Zr3VN4 in Pm-3m, +1% biaxial strain in the (001) plane; RPBE; calculated band gap 0.00 eV
InHfN2F in P-6m2; GW (G₀W₀@PBE); calculated band gap 1.07 eV
ordered HgSe0.5Te0.5 in R3m, in the Cd2SeTe lattice; Stillinger-Weber (force field); lowest optical phonon at the zone centre (negative if imaginary) 41.24 cm⁻¹
Zn6SeSTe4 in C222; HSE06@PBE; calculated band gap 1.90 eV